Calculations on In3GaN4 in Cm with LDA (remark: doubtful: it includes the strain energy of another functional's geometry) yield a ΔH_mix relative to InN (P63mc) and GaN (P63mc) of 43.89 meV/atom.